When CoRu3 (No. 221) is calculated with PET-OMat-S (machine-learned potential), the enthalpy of mixing ΔH_mix with respect to pure Fm-3m cobalt and Fm-3m ruthenium is 74.52 meV/atom.